According to r2SCAN meta-GGA, a Si vacancy near the interface of a HfO2/SiO2 stack on Si(110) (0.6 Å into the Si from interface 4, the lower (110) face of Si against SiO2, at a site bonded to 1 O + 3 Si, Fermi level at the VBM of Si, against Si) (remark: one site in one model; includes a wider rearrangement of the stack; not converged with the cell's size; not checked against measurements) has a formation energy of the defect with charge q = +2 of 3.13 eV and a formation energy of the defect with charge q = +1 of 3.18 eV.

According to RPBE//rev-vdW-DF2, BH2 coadsorbed with acac on Rh(111) (acac preadsorbed at 1.9 nm⁻²) (1.57 nm² cell, acac: acetylacetonate) (remark: the same calculation in rev-vdW-DF2 missed its lab check on clean surfaces) has an energy of formation from BH3(g) and H2(g) of -1.63 eV.

At the rev-vdW-DF2 level, Al(CH3)2 adsorbed on Al/Rh-terminated RhAl(110) precovered with 15.8 Al per nm² (1.01 nm² cell) (remark: this method missed its lab check on clean surfaces) shows a formation energy referenced to solid Al and gas-phase CH4 and H2 of 0.65 eV and a ΔE_ads relative to the clean surface (positive = weaker adsorption) of 0.78 eV.

According to HSE06 hybrid DFT, N_O defect near the interface between amorphous Al2O3 and the amorphous InGaZnO4 beneath it (2.7 Å into the amorphous InGaZnO4 from interface 2, at a site bonded to 1 Ga + 2 In + 1 Zn, Fermi level at the VBM of amorphous InGaZnO4, against N2 molecules and O2 molecules) (remark: one site in one model; a nearby site is lower; a lower state of another sort isn't counted; includes a wider rearrangement of the stack; an unsure charge correction; not checked against measurements) has a formation energy of the defect with charge q = +3 of -1.65 eV.

At the HISS level, interstitial oxygen near the interface between amorphous HfO2 and the underlying amorphous InGa3Zn2O8 (1.0 Å into the amorphous InGa3Zn2O8 from interface 2, bonded to 1 Hf + 1 In + 2 O at charge +2, bonded to 2 Hf + 1 In at charge -2, Fermi level at the VBM of amorphous InGa3Zn2O8, against O2 molecules) (remark: one site in one model; the defect moves or rebonds away from this site; not converged with the cell's size; not checked against measurements) shows a formation energy of the defect with charge q = -2 of 5.82 eV.

At the rev-vdW-DF2 level, SiF2I* on tetragonal MoSi2(110) (Mo/Si termination) (remark: this method missed its lab check) shows an E_form using HF, SiH4, HI and H2 gases as references of -5.14 eV.

According to HSE06 hybrid DFT, Zn_Hf defect near the interface between amorphous HfO2 and the amorphous In3GaZn2O8 beneath it (0.1 Å into the amorphous In3GaZn2O8 from interface 1, at a site bonded to 6 O, Fermi level at the VBM of amorphous In3GaZn2O8, against hcp Zn and hcp Hf) (remark: one site in one model; a hybrid's energy for a metal is a doubtful reference; not checked against measurements) has a formation energy of the defect with charge q = 0 of 8.32 eV, a formation energy of the defect with charge q = -1 of 10.15 eV and a formation energy of the defect with charge q = -2 of 11.20 eV.

According to optB88-vdW//rev-vdW-DF2, the BOC(CH3)(CHC(CH3)(O)) adsorbate on Ir(100) (remark: the same calculation in rev-vdW-DF2 missed its lab check) has an E_form using BH3, H2O, CH4 and H2 gases as references of 1.08 eV.